Within r2SCAN+rVV10, Sc5SiTe5 in C2/m is found to have a formation energy of -1.31 eV per atom.